First-principles data

Q: What does DFT-r2SCAN give for CaLa5Mg4 in P4/mmm, No. 123?
A: The maximum ρλ over the transport axes is 248 ×10⁻¹⁶ Ω m².

Task: estimate the DFT-r2SCAN result for Zr3Se in I-4, No. 82.
Answer: Zr–Se nearest-neighbor distance 2.76 angstrom

Q: What does DFT-r2SCAN give for the 155Gd Mössbauer spectrum of GdZn3 in Cmcm?
A: The Gd IS (vs. SmPd3 source) is 0.43 mm/s, the quadrupole coupling eQV_zz at the Gd site is 2.11 mm/s, the Gd-site V_zz is 4.79 ×10²¹ V/m² and the Gd-site field-gradient asymmetry parameter is 0.64.

Task: estimate the DFT-r2SCAN result for Sr2Pt2Zn in C2/c, No. 15.
Answer: mean net atomic charge of Sr from Bader analysis 1.33 e, mean net atomic charge of Pt from Bader analysis -1.34 e and mean net atomic charge of Zn from Bader analysis 0.02 e

Q: What does DFT-HSE06 give for Na3Sr2YbBi3 in Amm2?
A: The calculated band-gap energy is 0.70 eV.

Task: estimate the r2SCAN+U+rVV10 result for K2LiCrBr6 in P-3m1, No. 164.
Answer: hole effective mass in the ab plane 1.1 m₀ and effective hole mass along the crystallographic c axis 2.4 m₀

Task: estimate the DFT-r2SCAN result for CaMg5Ag2 in Immm, No. 71.
Answer: R at λ = 450 nm 77 %, R at λ = 550 nm 78 %, R at λ = 633 nm 81 % and R at λ = 650 nm 80 %

Task: estimate the DFT-r2SCAN result for BiAlRhO6 in P-31c.
Answer: magnetisation μ_0M 0.12 T and spin polarization ratio at the Fermi level -95 %

Task: estimate the r2SCAN+rVV10 result for KPtCl6 in C2/c, No. 15.
Answer: enthalpy of formation -1.02 eV/atom

Task: estimate the r2SCAN shifted to the HSE06 gap result for Li7AmO6 in R3, No. 146.
Answer: optical absorption edge at 1 μm⁻¹ (direct transitions only) 3.10 eV, calculated E_onset − E_g 0.31 eV, optical absorption edge at 10 μm⁻¹ (direct transitions only) 4.51 eV, direct contribution to the absorption coefficient at 589 nm 0.00 per μm and limiting efficiency of a 0.5-micrometre-thick solar cell based on the direct absorption spectrum 3.3 %

Q: What does DFT-r2SCAN give for BaEuAg2 in Pmn21, No. 31?
A: The plasma energy is 2.62 eV, the Fermi velocity v_F (rms) is 3.61 ×10⁵ m/s, the resistivity–mean free path product (ρλ) is 27.7 ×10⁻¹⁶ Ω m², the minimum plasma frequency is 2.43 eV, the largest principal value of ω_p is 2.95 eV and the figure of merit ρλ along the optimal transport axis is 22.2 ×10⁻¹⁶ Ω m².

Q: What does DFT-r2SCAN give for MgCoRh2C in P4/mmm, No. 123?
A: The incompressibility is 197 GPa.

Task: estimate the DFT-r2SCAN result for La2IrPt3Al4 in P-4m2, No. 115.
Answer: G 38.1 GPa, Young's modulus (Y) 104 GPa, Poisson's ratio σ 0.37, density ρ 10 g cm⁻³, inverse volume compressibility 130 GPa and universal elastic anisotropy index 0.43

Q: What does DFT-r2SCAN give for La2Pd4AuZn3 in P-4m2, No. 115?
A: The interband imaginary permittivity ε″ at 0.5 eV is 61, the interband imaginary permittivity ε″ at 0.75 eV is 63, the interband imaginary permittivity ε″ at 1 eV is 45, the interband imaginary permittivity ε″ at 1.25 eV is 26, the interband imaginary permittivity ε″ at 1.5 eV is 19 and the interband imaginary permittivity ε″ at 2 eV is 11.

Task: estimate the DFT-r2SCAN result for Cu2NiTi3S8 in R-3m, No. 166.
Answer: normalized volume derivative of the magnetic moment, (V/M)(dM/dV) 0.48 and inverse volume compressibility 96.9 GPa

Q: What does r2SCAN+U give for K2NaVOF5 in I4mm, No. 107?
A: The Na quadrupolar coupling magnitude is 0.390 MHz, the highest NQR transition frequency for Na is 0.195 MHz, the V-site V_zz is 0.88 ×10²¹ V/m², the V-site field-gradient asymmetry parameter is 0.00, the V quadrupolar coupling magnitude is 1.11 MHz and the highest NQR transition frequency for V is 0.237 MHz.